Ag48 In15 P1 (P-6m2), (0001) face, slab: large by BEEF-vdW, on RPBE's structures => E_ads(H) from BEEF-vdW 0.00 eV, E_ads(Cl) from BEEF-vdW -0.82 eV, BEEF-vdW adsorption energy of H relative to that of Cl 0.82 eV
Ir3 Nb1 Ti1 (I4mm), (001) face, slab: large by BEEF-vdW, on RPBE's structures => E_ads(H) from BEEF-vdW -0.12 eV
Au1 Cu1 Si2 Ti2 (Pmc21), (102) face by BEEF-vdW, on RPBE's structures => E_ads(H) from BEEF-vdW -0.06 eV
MoMn7As4 (P4mm), (001) surface, slab: large by BEEF-vdW, on RPBE's structures => E_ads(H) from BEEF-vdW -0.14 eV, E_ads(N) from BEEF-vdW 1.49 eV, BEEF-vdW adsorption energy of H relative to that of N -1.62 eV
Ti2Al2N (P-3m1), (0001) surface, slab: large by BEEF-vdW, on RPBE's structures => E_ads(H) from BEEF-vdW -0.18 eV, E_ads(N) from BEEF-vdW -1.91 eV, BEEF-vdW adsorption energy of H relative to that of N 1.73 eV
Fe4 Ga1 Zn1 (C2/m), (001) face, slab: large by BEEF-vdW, on RPBE's structures => E_ads(H) from BEEF-vdW -0.34 eV, E_ads(N) from BEEF-vdW -0.61 eV, BEEF-vdW adsorption energy of H relative to that of N 0.27 eV
B1 N1 Ti2 (Cmcm), (010) face, slab: large by BEEF-vdW, on RPBE's structures => E_ads(H) from BEEF-vdW -0.57 eV
Ag4 Sn3 Te8 Y1 (R-3m), (01-12) face, slab: large by BEEF-vdW, on RPBE's structures => E_ads(H) from BEEF-vdW 0.53 eV, BEEF-vdW-computed energy of adsorption for CO -0.51 eV, ΔΔE_ads(H − CO) from DFT with BEEF-vdW 1.03 eV
Ti5C4O2 (R-3m), (0001) surface, slab: large by BEEF-vdW, on RPBE's structures => E_ads(H) from BEEF-vdW -0.20 eV
B1 Pt2 (Pa-3), (210) face, slab: large by BEEF-vdW, on RPBE's structures => E_ads(H) from BEEF-vdW -0.21 eV, E_ads(S) from BEEF-vdW -1.43 eV, BEEF-vdW adsorption energy of H relative to that of S 1.22 eV
ordered Ta0.5Nb0.5Si2 (F222), (101) face, slab: large by BEEF-vdW, on RPBE's structures => E_ads(H) from BEEF-vdW -0.23 eV
Ga1 Ge1 Nb1 (Cmcm), (010) face, slab: large by BEEF-vdW, on RPBE's structures => E_ads(H) from BEEF-vdW 0.14 eV, E_ads(N) from BEEF-vdW 0.74 eV, BEEF-vdW adsorption energy of H relative to that of N -0.60 eV
ordered Hf0.5Zr0.5Au (P4mm), (001) face, slab: large by BEEF-vdW, on RPBE's structures => E_ads(H) from BEEF-vdW 0.20 eV, BEEF-vdW-computed energy of adsorption for OH -0.66 eV, ΔΔE_ads(H − OH) from DFT with BEEF-vdW 0.86 eV
B2 TiRu (Pm-3m), (110) surface, slab: large by BEEF-vdW, on RPBE's structures => E_ads(H) from BEEF-vdW -0.79 eV
Sc10Zr5Ru10Ag9Al (I4), (001) surface, slab: large by BEEF-vdW, on RPBE's structures => E_ads(H) from BEEF-vdW -0.21 eV, BEEF-vdW-computed energy of adsorption for CO -0.53 eV, ΔΔE_ads(H − CO) from DFT with BEEF-vdW 0.32 eV
Ga1 Ge2 Zr1 (Cmcm), (010) face, slab: large by BEEF-vdW, on RPBE's structures => E_ads(H) from BEEF-vdW -0.20 eV, BEEF-vdW-computed energy of adsorption for OH -0.33 eV, ΔΔE_ads(H − OH) from DFT with BEEF-vdW 0.13 eV